formula, symmetry, functional, result
CuAu-ordered copper indium sulfide, -, r2SCAN + SOC, SO split-off energy 0.059 eV; spin-orbit-induced spin splitting in the valence band 0.00 meV; spin-orbit-induced spin splitting in the conduction band 1 meV; conduction-band spin-splitting coefficient α 0.25 eV Å
K2NaSbSe4, I-42m, r2SCAN + SOC, SO split-off energy 0.20 eV; spin-orbit-induced spin splitting in the valence band 0.00 meV; α (VB spin splitting) 0.09 eV Å; spin-orbit-induced spin splitting in the conduction band 0.00 meV
Zn2PAt, I-42d, r2SCAN + SOC, SO split-off energy 1.30 eV; spin-orbit-induced spin splitting in the valence band 0.00 meV; spin-orbit-induced spin splitting in the conduction band 0.00 meV
AuIn5Te8, P-42m, r2SCAN + SOC, SO split-off energy 0.45 eV; spin-orbit-induced spin splitting in the valence band 0.00 meV; α (VB spin splitting) 0.14 eV Å; spin-orbit-induced spin splitting in the conduction band 0.00 meV; conduction-band spin-splitting coefficient α 0.37 eV Å
Al2InP3, No. 9, r2SCAN + SOC, SO split-off energy 0.075 eV; spin-orbit-induced spin splitting in the valence band 0.00 meV; spin-orbit-induced spin splitting in the conduction band 0.00 meV; conduction-band spin-splitting coefficient α 0.08 eV Å
WTeO6, No. 225, r2SCAN + SOC, SO split-off energy 0.020 eV; spin-orbit-induced spin splitting in the valence band 0.00 meV; α (VB spin splitting) 0.00 eV Å; spin-orbit-induced spin splitting in the conduction band 0.00 meV; conduction-band spin-splitting coefficient α 0.00 eV Å
ZnLiFrS2, No. 119, r2SCAN + SOC, SO split-off energy 0.19 eV; spin-orbit-induced spin splitting in the valence band 2 meV; α (VB spin splitting) 0.08 eV Å; spin-orbit-induced spin splitting in the conduction band 0.00 meV
BeCoFeV, No. 216, r2SCAN + SOC, SO split-off energy 0.051 eV; spin-orbit-induced spin splitting in the valence band 0.00 meV; spin-orbit-induced spin splitting in the conduction band 0.00 meV
LaAgTe2, P2/m, r2SCAN + SOC, SO split-off energy 0.66 eV; spin-orbit-induced spin splitting in the valence band 0.00 meV; α (VB spin splitting) 0.00 eV Å; spin-orbit-induced spin splitting in the conduction band 0.00 meV; conduction-band spin-splitting coefficient α 0.00 eV Å
RbC10, No. 204, r2SCAN + SOC, SO split-off energy 0.00 eV; spin-orbit-induced spin splitting in the valence band 0.00 meV; α (VB spin splitting) 0.00 eV Å; spin-orbit-induced spin splitting in the conduction band 0.00 meV; conduction-band spin-splitting coefficient α 0.00 eV Å
RuFeHfGe, No. 216, r2SCAN + SOC, SO split-off energy 0.002 eV; spin-orbit-induced spin splitting in the valence band 0.00 meV; spin-orbit-induced spin splitting in the conduction band 0.00 meV
ZrLi2Se3, No. 12, r2SCAN + SOC, SO split-off energy 0.44 eV; spin-orbit-induced spin splitting in the valence band 0.00 meV; α (VB spin splitting) 0.00 eV Å; spin-orbit-induced spin splitting in the conduction band 0.00 meV; conduction-band spin-splitting coefficient α 0.00 eV Å
TlLiTe2, No. 122, r2SCAN + SOC, SO split-off energy 0.84 eV; spin-orbit-induced spin splitting in the valence band 0.00 meV; α (VB spin splitting) 0.09 eV Å; spin-orbit-induced spin splitting in the conduction band 0.00 meV; conduction-band spin-splitting coefficient α 0.26 eV Å
VRb3TeSe3, No. 160, r2SCAN + SOC, SO split-off energy 0.26 eV; spin-orbit-induced spin splitting in the valence band 0.00 meV; spin-orbit-induced spin splitting in the conduction band 0.00 meV
AlGaSb2, No. 122, r2SCAN + SOC, SO split-off energy 0.68 eV; spin-orbit-induced spin splitting in the valence band 0.00 meV; spin-orbit-induced spin splitting in the conduction band 11 meV
ScCsS2, No. 166, r2SCAN + SOC, SO split-off energy 0.11 eV; spin-orbit-induced spin splitting in the valence band 0.00 meV; α (VB spin splitting) 0.00 eV Å; spin-orbit-induced spin splitting in the conduction band 0.00 meV; conduction-band spin-splitting coefficient α 0.00 eV Å
BeMgSi2P4, No. 82, r2SCAN + SOC, SO split-off energy 0.056 eV; spin-orbit-induced spin splitting in the valence band 0.00 meV; spin-orbit-induced spin splitting in the conduction band 0.00 meV
ScPdCuO4, No. 74, r2SCAN + SOC, SO split-off energy 0.11 eV; spin-orbit-induced spin splitting in the valence band 0.00 meV; α (VB spin splitting) 0.00 eV Å; spin-orbit-induced spin splitting in the conduction band 0.00 meV; conduction-band spin-splitting coefficient α 0.00 eV Å
GaInCu2Te2Se2, No. 5, r2SCAN + SOC, SO split-off energy 0.34 eV; spin-orbit-induced spin splitting in the valence band 0.00 meV; α (VB spin splitting) 0.33 eV Å; spin-orbit-induced spin splitting in the conduction band 0.00 meV; conduction-band spin-splitting coefficient α 0.45 eV Å
CdSr2AsP, No. 36, r2SCAN + SOC, SO split-off energy 0.13 eV; spin-orbit-induced spin splitting in the valence band 0.00 meV; α (VB spin splitting) 0.09 eV Å; spin-orbit-induced spin splitting in the conduction band 0.00 meV
(NH4)2PdBr6, Fm-3m, r2SCAN + SOC, SO split-off energy 0.28 eV; spin-orbit-induced spin splitting in the valence band 0.00 meV; α (VB spin splitting) 0.00 eV Å; spin-orbit-induced spin splitting in the conduction band 0.00 meV; conduction-band spin-splitting coefficient α 0.00 eV Å
Ba6SeS5, No. 12, r2SCAN + SOC, SO split-off energy 0.20 eV; spin-orbit-induced spin splitting in the valence band 0.00 meV; α (VB spin splitting) 0.00 eV Å; spin-orbit-induced spin splitting in the conduction band 0.00 meV; conduction-band spin-splitting coefficient α 0.00 eV Å
chalcopyrite silver aluminum telluride, -, r2SCAN + SOC, SO split-off energy 0.64 eV; spin-orbit-induced spin splitting in the valence band 18 meV; α (VB spin splitting) 0.42 eV Å; spin-orbit-induced spin splitting in the conduction band 0.00 meV; conduction-band spin-splitting coefficient α 0.06 eV Å
BeGaAlSe4, I-4, r2SCAN + SOC, SO split-off energy 0.39 eV; spin-orbit-induced spin splitting in the valence band 0.00 meV; spin-orbit-induced spin splitting in the conduction band 0.00 meV; conduction-band spin-splitting coefficient α 0.10 eV Å
Zr3Ni4As4, I-42m, r2SCAN + SOC, SO split-off energy 0.084 eV; spin-orbit-induced spin splitting in the valence band 0.00 meV; α (VB spin splitting) 0.07 eV Å; spin-orbit-induced spin splitting in the conduction band 0.00 meV; conduction-band spin-splitting coefficient α 0.09 eV Å
He2CaZrF6, No. 225, r2SCAN + SOC, SO split-off energy 0.031 eV; spin-orbit-induced spin splitting in the valence band 0.00 meV; α (VB spin splitting) 0.00 eV Å; conduction-band split-off energy 0.099 eV; spin-orbit-induced spin splitting in the conduction band 0.00 meV
Li5AgSe3, C2/c, r2SCAN + SOC, SO split-off energy 0.24 eV; spin-orbit-induced spin splitting in the valence band 0.00 meV; α (VB spin splitting) 0.00 eV Å; spin-orbit-induced spin splitting in the conduction band 0.00 meV; conduction-band spin-splitting coefficient α 0.00 eV Å
Sn2Ca6NH, No. 225, r2SCAN + SOC, SO split-off energy 0.29 eV; spin-orbit-induced spin splitting in the valence band 0.00 meV; α (VB spin splitting) 0.00 eV Å; spin-orbit-induced spin splitting in the conduction band 0.00 meV; conduction-band spin-splitting coefficient α 0.00 eV Å
SnGeSi2, No. 122, r2SCAN + SOC, SO split-off energy 0.25 eV; spin-orbit-induced spin splitting in the valence band 0.00 meV; α (VB spin splitting) 0.08 eV Å; spin-orbit-induced spin splitting in the conduction band 0.00 meV
RhRbCs2F6, No. 225, r2SCAN + SOC, SO split-off energy 0.24 eV; spin-orbit-induced spin splitting in the valence band 0.00 meV; α (VB spin splitting) 0.00 eV Å; spin-orbit-induced spin splitting in the conduction band 0.00 meV; conduction-band spin-splitting coefficient α 0.00 eV Å
Cu2CdGeSe4, Pc, r2SCAN + SOC, SO split-off energy 0.14 eV; spin-orbit-induced spin splitting in the valence band 0.00 meV; α (VB spin splitting) 0.09 eV Å; spin-orbit-induced spin splitting in the conduction band 0.00 meV; conduction-band spin-splitting coefficient α 0.16 eV Å
AlOsCoTi, No. 216, r2SCAN + SOC, SO split-off energy 0.19 eV; spin-orbit-induced spin splitting in the valence band 17 meV; spin-orbit-induced spin splitting in the conduction band 0.00 meV; conduction-band spin-splitting coefficient α 0.09 eV Å